bimolecular gas-phase insertion step SiH2 + AlF3 → Al(SiH2F)F2 by transition-state theory with Eckart tunneling on ωB97M-V//ωB97X-D3(BJ) (remark: this method missed its lab check on rates; in ωB97M-V at 300 °C it's limited by collisions, so only an upper bound; overstated, as the saddle lies below the reactants; may be far slower at low pressure) => decadic logarithm of the fraction of reactive collisions in the infinite-pressure limit at 100 °C 0.0, decadic logarithm of the fraction of reactive collisions in the infinite-pressure limit at 200 °C 0.0, decadic logarithm of the fraction of reactive collisions in the infinite-pressure limit at 300 °C 0.0, decadic logarithm of the fraction of reactive collisions in the infinite-pressure limit at 400 °C 0.0
gas-phase ligand exchange SiH3N(CH3)2 + Al(N(CH3)2)3 → SiH2(N(CH3)2)2 + AlH(N(CH3)2)2 by transition-state theory with Eckart tunneling on ωB97M-V//ωB97X-D3(BJ) (remark: not checked against measurements; a lower saddle may exist; overstated, as the saddle lies below the reactants) => decadic logarithm of the fraction of reactive collisions in the infinite-pressure limit at 100 °C -7.5, decadic logarithm of the fraction of reactive collisions in the infinite-pressure limit at 200 °C -7.5, decadic logarithm of the fraction of reactive collisions in the infinite-pressure limit at 300 °C -7.6, decadic logarithm of the fraction of reactive collisions in the infinite-pressure limit at 400 °C -7.6
vapor-phase conversion of Ir(CH2CHCH2)(CO)2 into Ir(CH2CHCH2)(SiH3)2(CO)2 via Si2H6 oxidative addition by transition-state theory with Eckart tunneling on ωB97M-V//ωB97X-D3(BJ) (remark: this method missed its lab check on rates; may be far slower at low pressure) => decadic logarithm of the fraction of reactive collisions in the infinite-pressure limit at 100 °C -9.4, decadic logarithm of the fraction of reactive collisions in the infinite-pressure limit at 200 °C -8.6, decadic logarithm of the fraction of reactive collisions in the infinite-pressure limit at 300 °C -8.0, decadic logarithm of the fraction of reactive collisions in the infinite-pressure limit at 400 °C -7.7
gas-phase reaction NH3 + cyclo[OSiH2OSiH2OSiH2] → NH2SiH2OSiH2OSiH2OH, second reactant: a molecular model of a siloxane ring of three Si; surface modeled: silica by transition-state theory with Eckart tunneling on ωB97M-V//ωB97X-D3(BJ) (remark: not checked against measurements) => decadic logarithm of the fraction of reactive collisions in the infinite-pressure limit at 100 °C -20.2, decadic logarithm of the fraction of reactive collisions in the infinite-pressure limit at 200 °C -16.7, decadic logarithm of the fraction of reactive collisions in the infinite-pressure limit at 300 °C -14.4, decadic logarithm of the fraction of reactive collisions in the infinite-pressure limit at 400 °C -12.8
gas-phase ligand exchange Mo(CH2CHCH2)Cp(CO)2 + AlH3 → MoHCp(CO)2 + AlH2(CH2CHCH2) by transition-state theory with Eckart tunneling on ωB97M-V//ωB97X-D3(BJ) (remark: not checked against measurements; one step's saddle wasn't found in DFT; the pair may be trapped as a complex) => decadic logarithm of the fraction of reactive collisions in the infinite-pressure limit at 100 °C -14.4, decadic logarithm of the fraction of reactive collisions in the infinite-pressure limit at 200 °C -11.6, decadic logarithm of the fraction of reactive collisions in the infinite-pressure limit at 300 °C -10.3, decadic logarithm of the fraction of reactive collisions in the infinite-pressure limit at 400 °C -9.4
clean Ru(0001), reaction OctSH → C8H17S* + H* (by S-H scission; OctSH = 1-octanethiol), 1.57 nm² surface unit cell, gas-phase pressure of 10 Pa by transition-state theory on r²SCAN+rVV10 (remark: this method missed its lab check on sticking probabilities; an upper limit; no saddle was found) => log10 of the reactive sticking coefficient at 250 °C 0.0
clean Mo(110), reaction MoCl5 → MoCl4* + Cl* at a full inhibitor layer of tris(dimethylamino)(methyl)silane (bound by SiMe(NMe2)3 → SiC5H15N2* + C2H6N*; 1.3 per nm²), less one molecule per cell,, 1.54 nm² surface unit cell, gas-phase pressure of 10 Pa by transition-state theory on r²SCAN+rVV10 (remark: not checked against measurements; an upper limit; with estimated vibrations) => log10 of the reactive sticking coefficient at 400 °C 0.0
model ruthenium native oxide, disordered RuO2 on Ru(0001), OH density 3.8 per nm², reaction O-[C4H12NSi]* + MoCl5 → O-MoCl4* + [C4H12NSi]Cl* at a full inhibitor layer of bis(dimethylamino)dimethylsilane (bound by SiMe2(NMe2)2 + H* → SiC4H12N* + C2H7N; 1.9 per nm²), less one molecule per cell,, 1.57 nm² surface unit cell, gas-phase pressure of 10 Pa by transition-state theory on r²SCAN+rVV10 (remark: not checked against measurements; a lower path may exist; from a constrained structure, not a true saddle; one patch of a glass that a learned potential made; with estimated vibrations) => log10 of the reactive sticking coefficient at 400 °C -23.5
the gas-phase ligand exchange Rh(CH2CHCH2)3 + AlCl3 → Rh(CH2CHCH2)2Cl + Al(CH2CHCH2)Cl2 by transition-state theory with Eckart tunneling on ωB97M-V//ωB97X-D3(BJ) (remark: not checked against measurements; in ωB97M-V at 300 °C it's limited by the products' separation, so only an upper bound; overstated, as the saddle lies below the reactants) => decadic logarithm of the fraction of reactive collisions in the infinite-pressure limit at 100 °C -10.7, decadic logarithm of the fraction of reactive collisions in the infinite-pressure limit at 200 °C -8.0, decadic logarithm of the fraction of reactive collisions in the infinite-pressure limit at 300 °C -6.3, decadic logarithm of the fraction of reactive collisions in the infinite-pressure limit at 400 °C -5.1
amorphous SiO2 with 4.1 OH per nm², reaction O-H* + Hf(NEtMe)4 → O-Hf(NEtMe)3* + HNEtMe (with further changes of bonds; Hf(NEtMe)4 = tetrakis(ethylmethylamido)hafnium), 1.45 nm² cell, gas at 10 Pa by transition-state theory on optB88-vdW//r²SCAN+rVV10 (remark: r2SCAN+rVV10 missed its lab check on sticking probabilities; an upper limit; no saddle was found; one patch of a glass that a learned potential made; the slab has a lower form) => log10 of the reactive sticking coefficient at 250 °C 0.0
the gas-phase protolysis Rh(cod)Cp + N2H4 → Rh(NH2NH)(cod) + CpH, cod: 1,5-cyclooctadiene by transition-state theory with Eckart tunneling on ωB97M-V//ωB97X-D3(BJ) (remark: this method missed its lab check on rates) => decadic logarithm of the fraction of reactive collisions in the infinite-pressure limit at 100 °C -24.9, decadic logarithm of the fraction of reactive collisions in the infinite-pressure limit at 200 °C -20.9, decadic logarithm of the fraction of reactive collisions in the infinite-pressure limit at 300 °C -18.2, decadic logarithm of the fraction of reactive collisions in the infinite-pressure limit at 400 °C -16.3
the gas-phase protolysis Zn(C2H5)2 + (CH3)2NNH2 → Zn(CH3N(CH3)NH)(C2H5) + C2H6 by transition-state theory with Eckart tunneling on ωB97M-V//ωB97X-D3(BJ) (remark: this method missed its lab check on rates) => decadic logarithm of the fraction of reactive collisions in the infinite-pressure limit at 100 °C -18.0, decadic logarithm of the fraction of reactive collisions in the infinite-pressure limit at 200 °C -15.7, decadic logarithm of the fraction of reactive collisions in the infinite-pressure limit at 300 °C -14.1, decadic logarithm of the fraction of reactive collisions in the infinite-pressure limit at 400 °C -12.9